Computed values

Calculations on substitutional Hg on the In site in InAu in P6$_{3}$/mmc (1 in 16) with r2SCAN+SOC yield a near-Fermi-level density of states (DOS, window half-width ≈ 0.4 eV) of 0.409 states/eV per atom.
With AM05, we obtain for In$_{2}$Au in I4/mcm a near-Fermi-level density of states (DOS, window half-width ≈ 0.4 eV) of 0.368 states/eV per atom.
With r2SCAN, we obtain for a neutral Ti antisite on the Nb site in RuWNbTi in Pmmm (32-atom cell) a near-Fermi-level density of states (DOS, window half-width ≈ 0.4 eV) of 0.619 states/eV per atom.
Calculations on a neutral In antisite on the Zr site in In$_{6}$Zr in Fm$\bar{3}$m (28-atom cell) with TASK yield a near-Fermi-level density of states (DOS, window half-width ≈ 0.4 eV) of 0.446 states/eV per atom.